| formula | space group | system | theory | remark | result |
|---|---|---|---|---|---|
| Ti3N | R-3c | - | PET-MAD-S 1.6 (machine-learned potential) | - | wavenumber of the lowest-lying optical phonon at the Brillouin zone centre (negative if imaginary) 145.7 cm^-1 |
| NaLiCO3 | P-62m | N substituting for O (5-fold site), 1 out of 18 | HSEsol | - | theoretical largest eigenvalue gap in the neighborhood of the Fermi level 3.418 eV; theoretical HOMO-LUMO energy gap ΔEHL 3.418 eV; cell spin magnetic moment 1 μB; highest spin moment of any atom 0.586 μB |
| SnSi9 | I-4 | neutral Sn vacancy, 40-atom cell, Sn-rich | r2SCAN meta-GGA | doubtful | formation energy 3.9 eV |
| CoPTe | Pbca | - | r2SCAN+rVV10 | - | theoretical band gap 0.4 eV |
| PdPbF6 | R-3m | Cr substituting for Pd, 1 out of 4 | r2SCAN meta-GGA | - | cell spin magnetic moment 2 μB; highest spin moment of any atom 1.777 μB |
| Ta2W2VC5 | I4/mmm | - | DFT (PBEsol) | - | DOS within ~0.2 eV of EF 0.464 states/eV per atom; Hill shear modulus 211.6 GPa; polycrystalline Young's modulus (Hill) 529.0 GPa; elastic stiffness c11 624.3 GPa; elastic stiffness c12 287.9 GPa; elastic stiffness c13 151.6 GPa |
| Pt3PdNi4 | P4mm | - | EAM (force field) | - | elastic stiffness c44 87.92 GPa; Hill-averaged Poisson ratio 0.370 |
| NbW2MoTe8 | P3m1 | neutral antisite Mo on the W sublattice (site 1 of 2), 36-atom supercell, referenced to the pure elements | optB88-vdW | doubtful: it includes the strain energy of another functional's geometry | formation energy -0.6 eV |